Formula	Method	Activation energy for migration [eV]
As hopping along Si²⁺-O-Si⁴⁺ at a Si(001)/SiO2 interface, model A (across 21: Si-O-Si 148°)	HSE06 (VASP, on relaxed structures, arrangements: 3, test path: True)	1.08
H hopping along Si⁰-Si³⁺-O at a Si(110)/SiO2 interface, model H (entry 52: Si-Si 2.31 Å, Si-O-Si 146°)	r2SCAN (VASP, on a learned potential's structure, mesh: 2)	1.36
S hopping along O-Si⁴⁺-S(for O) in amorphous SiO2, model A (around 144: Si-O-Si 174° and 131°)	HSE06 (VASP, on relaxed structures, mesh: 1, repeats: 2x1x1)	0.12
Si hopping along Si⁰-Si³⁺-O at a Si(110)/SiO2 interface, model D (entry 1: Si-Si 2.29 Å, Si-O-Si 115°) at -0.1% strain	HSE06 (CP2K, on relaxed structures)	0.51
O hop in SiO2 (amorphous, model C, path Si(4+)-O-Si(4+), across #14, Si-O-Si 127 deg)	r2SCAN (VASP, relaxed, force limit: 0.015)	1.11
boron migration along the Si⁰–Si³⁺–O pathway in model A of the interface between (110) silicon and SiO2 (entry 34, with Si–Si bond length 2.42 Å and Si–O–Si bond angle 143°) under an applied strain of -1.2%	r2SCAN (VASP, relaxed, force limit: 0.015)	1.85